Simulation summary

crystal & space group & case & method & remark & result \\
\hline
CeIn$_{5}$Ir & P4/mmm, No. 123 & manganese incorporated on the iridium sublattice, 1 in 4 & PBEsol+SOC & doubtful & total spin magnetic moment of the cell 5.206 Bohr magnetons \\
Nb$_{2}$Ru$_{3}$Ti & P$\bar{3}$m1, No. 164 & (10$\bar{1}$0) slab, 7.6 Å film & r²SCAN & - & average DOS within approximately ±0.2 eV of the Fermi level 0.759 states/eV per atom \\
CoGe$_{2}$Ni$_{7}$Si$_{2}$ & Pm, No. 6 & aluminum incorporated on the silicon sublattice (next to 10 Ni), 1 in 4 & TM & doubtful: it includes the strain energy of another functional's geometry & substitution energy 0.34 eV \\
Pb$_{4}$S$_{3}$Te & Pm, No. 6 & bismuth incorporated on the lead sublattice (site 1 of 4), 1 in 16 & r²SCAN & - & theoretical widest gap in the density of states around E$_{F}$ 0.422 eV; theoretical E$_{gap}$ (HOMO-LUMO) 0.000 eV \\
Co$_{8}$In & I4/mmm, No. 139 & (001) slab, 5.3 Å film & PBEsol+DMFT & - & theoretical band-gap energy 0.00 eV \\
PPdRu & F$\bar{4}$3m, No. 216 & (110) slab, 9.8 Å film & MACE-MPA-0 (machine-learned potential) & - & specific surface energy 1.35 J/m^2 \\
Ag$_{2}$SiTe$_{4}$Zn & I$\bar{4}$2m, No. 121 & - & LDA & - & theoretical E$_{gap}$ (HOMO-LUMO) 0.023 eV \\
FeF2 & Pbcn & (010) surface, 11.5 Å film & r²SCAN & not the ground state; doubtful: the run may have ended in a false, metastable or unconverged electronic or spin state & ionization potential (IP) 3.81 eV \\